First-principles data

Formula  Space group  Case  Functional  Remark  Result
Nb2Te  P4/nmm  (001) surface  the study of adsorption in HSE06+D4 (starting from r²SCAN's structures)  -  adsorption energy of hydrogen from HSE06 with the D4 dispersion correction 0.08 eV; adsorption energy of nitrogen from HSE06 with the D4 dispersion correction 1.02 eV; ΔE_H* − ΔE_N* at the HSE06-D4 level -0.94 eV
orthorhombic GePd(011) surface  -  -  the study of adsorption in HSE06+D4 (starting from r²SCAN's structures)  -  adsorption energy of hydrogen from HSE06 with the D4 dispersion correction -0.24 eV; adsorption energy of sulfur from HSE06 with the D4 dispersion correction -0.52 eV; ΔE_H* − ΔE_S* at the HSE06-D4 level 0.27 eV
CuPS3  P42/mnm  (101) surface  the study of adsorption in HSE06+D4 (starting from r²SCAN+rVV10's structures)  -  adsorption energy of hydrogen from HSE06 with the D4 dispersion correction 0.90 eV
Sm-Pd-In compound SmPdIn  P-62m  (11-21) face  the study of adsorption in HSE06+D4 (starting from r²SCAN's structures)  on one of two sides that nearly tie  adsorption energy of hydrogen from HSE06 with the D4 dispersion correction -0.70 eV; adsorption energy of sulfur from HSE06 with the D4 dispersion correction -2.62 eV; ΔE_H* − ΔE_S* at the HSE06-D4 level 1.92 eV
SrGaAlTe4  P4/nbm  (100) surface  the study of adsorption in HSE06+D4 (starting from r²SCAN+rVV10's structures)  -  adsorption energy of hydrogen from HSE06 with the D4 dispersion correction 1.45 eV
C3Cu2Se3(110) surface  P-1  -  the study of adsorption in HSE06+D4 (starting from r²SCAN's structures)  -  adsorption energy of hydrogen from HSE06 with the D4 dispersion correction 0.00 eV; E_ads of CO (HSE06+D4) -0.81 eV; difference in adsorption energies (H minus CO) at the HSE06-D4 level 0.81 eV
BaMgO2  Cmcm  (010) surface  the study of adsorption in HSE06+D4 (starting from r²SCAN's structures)  at this coverage  adsorption energy of hydrogen from HSE06 with the D4 dispersion correction 0.318 eV
ordered Ga0.5Al0.5Sb(11-20) surface  R3m  -  the study of adsorption in HSE06+D4 (starting from r²SCAN's structures)  at this coverage  adsorption energy of hydrogen from HSE06 with the D4 dispersion correction 0.42 eV
hafnium titanium nitride HfTi5N5  C2/m  (010) face  the study of adsorption in HSE06+D4 (starting from r²SCAN's structures)  -  adsorption energy of hydrogen from HSE06 with the D4 dispersion correction -0.79 eV; E_ads of OH (HSE06+D4) -1.54 eV; difference in adsorption energies (H minus OH) at the HSE06-D4 level 0.75 eV
zirconium titanium carbide Zr2Ti2C3  C2/m  (101) face  the study of adsorption in HSE06+D4 (starting from r²SCAN's structures)  -  adsorption energy of hydrogen from HSE06 with the D4 dispersion correction -1.12 eV; adsorption energy of nitrogen from HSE06 with the D4 dispersion correction -2.68 eV; ΔE_H* − ΔE_N* at the HSE06-D4 level 1.565 eV
Ba3Au4Ge4  Immm  (114) surface  the study of adsorption in HSE06+D4 (starting from r²SCAN's structures)  -  adsorption energy of hydrogen from HSE06 with the D4 dispersion correction -0.28 eV; adsorption energy of nitrogen from HSE06 with the D4 dispersion correction 0.13 eV; ΔE_H* − ΔE_N* at the HSE06-D4 level -0.40 eV
zirconium ruthenium silicide ZrRuSi  P-62m  (0001) face  the study of adsorption in HSE06+D4 (starting from r²SCAN's structures)  -  adsorption energy of hydrogen from HSE06 with the D4 dispersion correction -1.268 eV
lanthanum palladium phosphide LaPd5P2  Immm  (103) face  the study of adsorption in HSE06+D4 (starting from r²SCAN's structures)  -  adsorption energy of hydrogen from HSE06 with the D4 dispersion correction -0.79 eV; adsorption energy of sulfur from HSE06 with the D4 dispersion correction -1.39 eV; ΔE_H* − ΔE_S* at the HSE06-D4 level 0.59 eV
tungsten molybdenum boride WMoB  Fmmm  (100) face  the study of adsorption in HSE06+D4 (starting from r²SCAN's structures)  -  adsorption energy of hydrogen from HSE06 with the D4 dispersion correction -1.14 eV; adsorption energy of nitrogen from HSE06 with the D4 dispersion correction -2.48 eV; ΔE_H* − ΔE_N* at the HSE06-D4 level 1.34 eV
gadolinium aluminum oxide Gd3AlO  Pm-3m  (100) face  the study of adsorption in HSE06+D4 (starting from r²SCAN's structures)  -  adsorption energy of hydrogen from HSE06 with the D4 dispersion correction -1.02 eV
hafnium nitride Hf4N5  C2/m  (201) face  the study of adsorption in HSE06+D4 (starting from r²SCAN's structures)  -  adsorption energy of hydrogen from HSE06 with the D4 dispersion correction -0.404 eV
Ba2YBiO6  R-3  (11-20) surface  the study of adsorption in HSE06+D4 (starting from r²SCAN's structures)  -  adsorption energy of hydrogen from HSE06 with the D4 dispersion correction -2.13 eV
spinel MgTe4Y2(111) surface  -  -  the study of adsorption in HSE06+D4 (starting from r²SCAN's structures)  at this coverage  adsorption energy of hydrogen from HSE06 with the D4 dispersion correction 0.53 eV
calcium platinum arsenide CaPt3As  P4/nmm  (201) face  the study of adsorption in HSE06+D4 (starting from r²SCAN's structures)  -  adsorption energy of hydrogen from HSE06 with the D4 dispersion correction -0.79 eV; adsorption energy of sulfur from HSE06 with the D4 dispersion correction -2.26 eV; ΔE_H* − ΔE_S* at the HSE06-D4 level 1.48 eV
sodium silicide NaSi  C2/c  (100) face  the study of adsorption in HSE06+D4 (starting from r²SCAN's structures)  -  adsorption energy of hydrogen from HSE06 with the D4 dispersion correction 0.51 eV
TiTaMo  C2/m  (20-1) surface  the study of adsorption in HSE06+D4 (starting from r²SCAN's structures)  -  adsorption energy of hydrogen from HSE06 with the D4 dispersion correction -1.25 eV; adsorption energy of nitrogen from HSE06 with the D4 dispersion correction -3.33 eV; ΔE_H* − ΔE_N* at the HSE06-D4 level 2.08 eV
potassium vanadium oxide K3VO4  I-42m  (101) face  the study of adsorption in HSE06+D4 (starting from r²SCAN's structures)  -  adsorption energy of hydrogen from HSE06 with the D4 dispersion correction 0.52 eV
Pd-Cu compound PdCu6  R-3m  (10-17) face  the study of adsorption in HSE06+D4 (starting from r²SCAN's structures)  -  adsorption energy of hydrogen from HSE06 with the D4 dispersion correction -0.40 eV; E_ads of CO (HSE06+D4) -1.42 eV; difference in adsorption energies (H minus CO) at the HSE06-D4 level 1.02 eV
C2La2Se(101) surface  C2/c  -  the study of adsorption in HSE06+D4 (starting from r²SCAN's structures)  -  adsorption energy of hydrogen from HSE06 with the D4 dispersion correction -0.22 eV